TiCo2 (space group Pnma) / LDA / magnetic moment per atom 0.11 μB/atom
K3NiO2 (space group P4_2/mnm), (100) surface, d_slab = 9.0 Å / r2SCAN+rVV10 / magnetic moment per atom 0.17 μB/atom
Cr2GaN (space group R3m) / r2SCAN / magnetic moment per atom 1.06 μB/atom
CsCo3O6 (space group C2/m) / r2SCAN / magnetic moment per atom 0.20 μB/atom
BaMnP (space group P4/nmm) / HSE03 / magnetic moment per atom 0.70 μB/atom
FeGaGe (space group Fddd) / HSE06 / magnetic moment per atom 0.59 μB/atom
YbNiC2 (space group Amm2), (010) surface, d_slab = 4.5 Å / LDA (remark: 4f moments left out) / magnetic moment per atom 0.00 μB/atom
Ir2O2F3, (001)-oriented film, thickness ≈ 11 Å, indices referred to the ordered cell, Cl substituted for the outermost F / HSE03 / magnetic moment per atom 0.14 μB/atom
HfZrCoSi2 (space group I-4m2) / HSE06 / magnetic moment per atom 0.33 μB/atom
CoCu2Al, (11-20)-oriented film, ~8 Å thick, outermost Al replaced by Sn / PBEsol / magnetic moment per atom 0.32 μB/atom
AmI2 (space group P2_1/c) / HSE06 / magnetic moment per atom 2.33 μB/atom
Hf2Co4Ga3 (space group C2/m), (010) surface, d_slab = 8.6 Å / r2SCAN / magnetic moment per atom 0.28 μB/atom